Simulation summary

We ran PBEsol on boundary diffusion of Al in fcc Cu along the Σ11 (332)[1-10] symmetric tilt boundary (remark: the same calculation in r2SCAN missed its lab check) and found that its migration energy of the substitutional aluminum–copper vacancy complex along [1-10] is 0.76 eV, its migration energy of the substitutional aluminum–copper vacancy complex along [11-3] is 1.21 eV and its migration activation energy Em of interstitial(cy) Al parallel to [1-10] is 0.68 eV.